{"compound": "NbSi2", "space_group": "Cmcm", "system": "+2.4% biaxial strain in the (001) plane", "method": "HSE06", "remark": "without LO-TO splitting", "maximum zone-center phonon frequency (no LO-TO splitting) [cm-1]": 427}